{"formula": "barium gallium antimonide Ba5Ga2Sb", "sg": "Fmmm, orthorhombic", "case": "neutral point defect V_Ga (site 2 of 2), cell size N_atoms = 32", "xc": "r²SCAN", "density of states within about 0.4 eV of the Fermi level [states/eV per atom]": 0.831}
{"formula": "BaPd2Bi3 intermetallic", "sg": "R-3m, rhombohedral", "case": "neutral point defect N_i, cell size N_atoms = 24", "xc": "r²SCAN", "density of states within about 0.4 eV of the Fermi level [states/eV per atom]": 0.418}
{"formula": "calcium platinum silicide Ca2Pt6Si3", "sg": "P31m, trigonal", "xc": "HSE12", "density of states within about 0.4 eV of the Fermi level [states/eV per atom]": 0.271}
{"formula": "MgPd5Ga", "sg": "P4/mmm", "xc": "rev-vdW-DF2", "density of states within about 0.4 eV of the Fermi level [states/eV per atom]": 0.733}
{"formula": "D019 Ir3W", "sg": "P63/mmc, hexagonal", "xc": "MS-PBEl", "density of states within about 0.4 eV of the Fermi level [states/eV per atom]": 0.538}
{"formula": "CrMn2Pt intermetallic", "sg": "P4/mmm, tetragonal", "xc": "r²SCAN", "density of states within about 0.4 eV of the Fermi level [states/eV per atom]": 1.043, "spin polarisation near the Fermi level [%]": 20.78, "largest spin moment on one atom [μB]": 3.955}
{"formula": "lanthanum zinc germanide La2Zn6Ge3", "sg": "P-62m, hexagonal", "xc": "r2SCAN+SOC", "density of states within about 0.4 eV of the Fermi level [states/eV per atom]": 0.150}
{"formula": "Ca4Ni intermetallic", "sg": "R-3m, rhombohedral", "case": "point defect Co_Ni, sublattice concentration 1/7", "xc": "GGA-PBEsol", "density of states within about 0.4 eV of the Fermi level [states/eV per atom]": 0.741}
{"formula": "VNi14Ga intermetallic", "sg": "P4/mmm, tetragonal", "case": "point defect Ag_Ni (site 1 of 5), sublattice concentration 1/28", "xc": "GGA-PBEsol", "density of states within about 0.4 eV of the Fermi level [states/eV per atom]": 1.317, "spin polarisation near the Fermi level [%]": -33.08, "net spin moment of the cell [μB]": 8.082, "largest spin moment on one atom [μB]": 0.679}
{"formula": "LaScAu4In2", "sg": "R-3m", "case": "Cd substituting for Au (14-fold site), 1 in 16", "xc": "HISS", "density of states within about 0.4 eV of the Fermi level [states/eV per atom]": 0.338}
{"formula": "La2CoCuC", "sg": "P4/mmm", "case": "neutral Co vacancy, 30-atom cell", "xc": "r²SCAN", "density of states within about 0.4 eV of the Fermi level [states/eV per atom]": 0.637}
{"formula": "Y2Pd2Ga3 intermetallic", "sg": "C2/m, monoclinic", "case": "neutral point defect Pd_Y, cell size N_atoms = 28", "xc": "vdW-DF-C09", "density of states within about 0.4 eV of the Fermi level [states/eV per atom]": 0.528}
{"formula": "TiPt4Ni3Si8", "sg": "Pm", "case": "Au substituting for Pt (site 2 of 4), 1 in 8", "xc": "optPBE-vdW", "density of states within about 0.4 eV of the Fermi level [states/eV per atom]": 0.430}
{"formula": "V2WSi6", "sg": "C222", "case": "neutral W vacancy, 36-atom cell", "xc": "r²SCAN", "density of states within about 0.4 eV of the Fermi level [states/eV per atom]": 0.385}
{"formula": "Al4Ga3N3As4", "sg": "Imm2, orthorhombic", "case": "point defect Si_As (site 2 of 4), doped with 25% silicon", "xc": "GGA-PBEsol", "remark": "doubtful", "density of states within about 0.4 eV of the Fermi level [states/eV per atom]": 0.188}
{"formula": "GaAl2N2As", "sg": "P1", "case": "neutral Cu interstitial, 24-atom cell", "xc": "optB88-vdW", "density of states within about 0.4 eV of the Fermi level [states/eV per atom]": 0.119}
{"formula": "SnCd2GeAs4", "sg": "I-42m, tetragonal", "case": "neutral point defect V_Sn, cell size N_atoms = 32", "xc": "HISS", "density of states within about 0.4 eV of the Fermi level [states/eV per atom]": 0.297}
{"formula": "cesium cobalt selenide CsCo2Se2", "sg": "I4/mmm, tetragonal", "case": "point defect Zn_Co, doped with 10% zinc", "xc": "r²SCAN", "density of states within about 0.4 eV of the Fermi level [states/eV per atom]": 0.281, "spin polarisation near the Fermi level [%]": -76.53, "net spin moment of the cell [μB]": 22, "largest spin moment on one atom [μB]": 2.235}
{"formula": "Ca5Ge3O", "sg": "Fmmm", "case": "In substituting for Ge (site 3 of 3), 1 in 12", "xc": "HSEsol", "density of states within about 0.4 eV of the Fermi level [states/eV per atom]": 0.379}
{"formula": "Ca2Pt3Cu intermetallic", "sg": "R-3m, rhombohedral", "case": "point defect Li_Cu, sublattice concentration 1/4", "xc": "r²SCAN", "density of states within about 0.4 eV of the Fermi level [states/eV per atom]": 0.451}
{"formula": "Zr2WSi2", "sg": "P4/mbm", "case": "neutral Zr vacancy, 30-atom cell", "xc": "HSE06", "density of states within about 0.4 eV of the Fermi level [states/eV per atom]": 0.340}
{"formula": "titanium nickel carbide TiNiC", "sg": "P-62m, hexagonal", "case": "point defect Si_C (next to 3 Ni and 6 Ti), sublattice concentration 1/9", "xc": "r²SCAN", "density of states within about 0.4 eV of the Fermi level [states/eV per atom]": 0.491}
{"formula": "scandium zirconium manganese arsenide Sc3Zr3MnAs2", "sg": "P31m, trigonal", "xc": "GGA-PBEsol", "density of states within about 0.4 eV of the Fermi level [states/eV per atom]": 1.094}
{"formula": "cesium silver chloride CsAgCl3", "sg": "I4/mmm, tetragonal", "case": "point defect Ba_Cs, sublattice concentration 1/6", "xc": "vdW-DF2", "density of states within about 0.4 eV of the Fermi level [states/eV per atom]": 0.310}
{"formula": "titanium indium nitride Ti2InN", "sg": "P63/mmc, hexagonal", "case": "point defect Be_In, sublattice concentration 1/8", "xc": "MS1", "density of states within about 0.4 eV of the Fermi level [states/eV per atom]": 0.467}
{"formula": "MoTiSeTe3", "sg": "C2/m, monoclinic", "xc": "TM", "density of states within about 0.4 eV of the Fermi level [states/eV per atom]": 0.663}
{"formula": "Co4Ni2Al9 intermetallic", "sg": "R3, rhombohedral", "xc": "r²SCAN", "density of states within about 0.4 eV of the Fermi level [states/eV per atom]": 0.605, "energy of mixing from Co2Al3 and Ni2Al3 in the P-3m1 structure [meV/atom]": -2.235}
{"formula": "YHfNi2Al4 intermetallic", "sg": "Amm2, orthorhombic", "xc": "LDA", "density of states within about 0.4 eV of the Fermi level [states/eV per atom]": 0.368}
{"formula": "h-ditungsten trinitride", "case": "point defect F_N (6-fold site), doped with 16.7% fluorine", "xc": "optB88-vdW", "density of states within about 0.4 eV of the Fermi level [states/eV per atom]": 0.484}
{"formula": "V6FeIr intermetallic", "sg": "Pm-3, cubic", "xc": "LDA", "density of states within about 0.4 eV of the Fermi level [states/eV per atom]": 0.841}
{"formula": "tungsten molybdenum chromium nitride W3MoCrN5", "sg": "P3m1, trigonal", "case": "point defect Ta_W (site 2 of 3), sublattice concentration 1/12", "xc": "HSEsol", "remark": "doubtful: the cells may differ in a second way, such as a distortion that only some of them made, so their differences needn't come from the stated change", "density of states within about 0.4 eV of the Fermi level [states/eV per atom]": 0.442}
{"formula": "A15 AuV3", "case": "point defect Re_V, sublattice concentration 1/24", "xc": "r²SCAN", "remark": "doubtful: the cells may be in different spin or electronic states, so their differences needn't come from the stated change", "density of states within about 0.4 eV of the Fermi level [states/eV per atom]": 1.014}